Calculated properties

- GaPd$_6$Te [P4/mmm, No. 123]: DFT (PBEsol) incompressibility 175 GPa
- Al$_6$PAs$_5$ [R3, No. 146]: PET-MAD-S 1.6 (machine-learned potential) incompressibility 71 GPa
- NbCo [Pnma, No. 62]: PET-OMat-S (machine-learned potential) incompressibility 193 GPa
- Au$_3$Pd [I4/mmm, No. 139], using the Au$_3$Cu cell parameters: DFT (PBEsol) incompressibility 225 GPa
- Mg$_2$PbZnTe$_4$ [Cm, No. 8]: PET-OMAD-S (machine-learned potential) incompressibility 25 GPa
- ZrBi$_2$Sb [Cmc2$_1$, No. 36]: MACE-MPA-0 (machine-learned potential) incompressibility 71 GPa
- Sc$_2$CoSn [P4/mmm, No. 123]: DFT (PBEsol) incompressibility 92 GPa
- La2FeRhO6 [R-3]: SevenNet-l3i5 (machine-learned potential) incompressibility 149 GPa
- Fe$_5$Ga$_2$Ge [I4/mmm, No. 139]: MACE-MPA-0 (machine-learned potential) incompressibility 146 GPa
- Ta$_2$TiWN$_2$ [P2$_1$/m, No. 11]: SevenNet-0 (machine-learned potential) incompressibility 254 GPa
- BaPtTeS$_6$ [P$\bar{3}$1c, No. 163]: PET-OMat-S (machine-learned potential) incompressibility 43 GPa
- Cs$_2$CaZn$_2$S$_4$ [C2/m, No. 12]: PET-OMAD-S (machine-learned potential) incompressibility 28 GPa